When a C atom (in C10H23MoN3; bonded to 2 H and N) of the adsorbed product of the step O-Mo(NtBu)2(NMe2)* + O → O-Mo(NtBu)2(NMeCH2)* + OH (earlier: Mo(NtBu)2(NMe2)2 binds at O-H and loses NMe2 as HNMe2) on low-cristobalite SiO₂ (101) facet terminated by single silanols at 4.9/nm² (surface coverage 0.61 nm⁻²) is calculated with r²SCAN ΔSCF on r²SCAN+rVV10 geometries (remark: its lab check passed, but had no case like this; the product may have lower forms; less sure, as electrons probably drifted into a level that the hole pulls down), the C 1s binding energy (referenced to the vacuum level of the adsorbate-free surface, calibrated to one measured line) is 290.64 eV.
We ran r²SCAN ΔSCF on r²SCAN+rVV10 geometries on a C atom (in C2H7N, which has no bond to the surface; bonded to 3 H and N; one of 2 alike) of reacted Sn(NMe2)4 (split into C6H18N3Sn (on Ru) and C2H7N (with H from the slab, with no bond to the surface)) on Ru(0001) with one fcc-bound H atom per top-layer Ru atom (surface coverage 0.99 nm⁻²) (remark: its lab check passed, but had no case like this; other products may be lower; a charge-transfer final state, so the main line may lie higher) and found that its C 1s BE (vs. EF, one-point calibration to experiment) is 285.37 eV.